Calculated properties

DFT-PBE run on PbSnSTe (Pmmn, orthorhombic), -1.2% strain applied along the [001] axis finished: energy relative to the unstrained cell = 0.655 meV/atom, uniaxial stress, positive in tension = -0.498 GPa
DFT-PBEsol run on SnGeSe2, sheet, +3.2% uniaxial strain in its plane, at right angles to a shortest lattice vector, other dimensions held finished: energy relative to the unstrained cell = 3.644 meV/atom, uniaxial stress, positive in tension = 0.851 N/m
DFT-PBE run on AlB7N8 (Cm), +2% biaxial strain in the (001) plane finished: energy relative to the unstrained cell = 12.77 meV/atom, mean in-plane stress, positive in tension = 15.58 GPa
PET-OMat-S (machine-learned potential) run on AlAsO4 (P3121, trigonal), -0.8% strain applied along the [0001] axis finished: energy relative to the unstrained cell = 0.193 meV/atom, uniaxial stress, positive in tension = -0.552 GPa
optB88-vdW run on pyrite-type CdS2 (Pa-3, cubic), +1% strain applied along the [111] axis finished: energy relative to the unstrained cell = 0.437 meV/atom, uniaxial stress, positive in tension = 0.650 GPa
PBE+D3(BJ) run on LuGa2AlO6 (Cm, monoclinic), under biaxial strain of +1.5% in the (001) plane finished: energy relative to the unstrained cell = 4.613 meV/atom, mean in-plane stress, positive in tension = 4.144 GPa
MACE-MPA-0 (machine-learned potential) run on 4H-SiC, -2% strain applied along the [11-20] axis finished: energy relative to the unstrained cell = 5.495 meV/atom, uniaxial stress, positive in tension = -8.353 GPa
rigid-ion Morse (force field) run on SnGeO4 (Cmmm), -1% biaxial strain in the (001) plane finished: energy relative to the unstrained cell = 3.249 meV/atom, mean in-plane stress, positive in tension = -4.952 GPa
DFT-PBEsol run on ScInAl2N4 (I-4), -1% biaxial strain in the (001) plane finished: energy relative to the unstrained cell = 1.417 meV/atom, mean in-plane stress, positive in tension = -1.783 GPa
GFN1-xTB (tight binding) run on B1 AlAs, under biaxial strain of -1.5% in the (001) plane finished: energy relative to the unstrained cell = 5.425 meV/atom, mean in-plane stress, positive in tension = -3.826 GPa
MACE-MPA-0 (machine-learned potential) run on ZrTiV2N4 (P2/m, monoclinic), under biaxial strain of +2.4% in the (001) plane finished: energy relative to the unstrained cell = 11.46 meV/atom, mean in-plane stress, positive in tension = 7.717 GPa
PET-OMat-S (machine-learned potential) run on GeSiO4 (P21, monoclinic), shear strain of +1.5% between the [001] and [010] directions finished: energy relative to the unstrained cell = 0.615 meV/atom, shear stress = 0.827 GPa
DFT-PBEsol run on MnFePd6 (P4/mmm, tetragonal), (001) biaxial strain, ε_∥ = +1.5%, ε_⊥ = 0 (remark: doubtful) finished: energy relative to the unstrained cell = 7.805 meV/atom
AM05 run on MgZnPI (P3m1), +1.6% biaxial strain in the (0001) plane, other dimensions held finished: energy relative to the unstrained cell = 4.848 meV/atom, mean in-plane stress, positive in tension = 1.560 GPa
EAM (force field) run on Co3NiCu2 (Cm, monoclinic), +2% [010] uniaxial strain, lateral dimensions fixed finished: energy relative to the unstrained cell = 3.391 meV/atom, uniaxial stress, positive in tension = 4.574 GPa
DFT-PBE run on Si4Ge3Sn (Cm), +0.8% uniaxial strain along [010] finished: energy relative to the unstrained cell = 0.571 meV/atom, uniaxial stress, positive in tension = 0.998 GPa